Computed values

niobium (space group Cccm) by DFT-r2SCAN -> unit cell dimension a 2.903 angstrom, b-axis lattice constant 5.242 angstrom, cell length c 14.57 angstrom, calculated density 8.349 g/cc, mean nearest-neighbour distance 2.832 angstrom, separation of the closest pair of atoms 2.832 angstrom [expt.: Nb (bc cubic, Im-3m): density 8.57 g/cm³ (293 K)]
Gadox (gadolinium oxysulfide), (11-20) surface plane, thickness t = 7.6 Å by CHGNet 0.3.0 (machine-learned potential) -> surface energy σ 0.8 J/m²